Computed values

HSE12s predicts that Ca2Rh3 (Immm) has a calculated bandgap energy of 0.00 eV.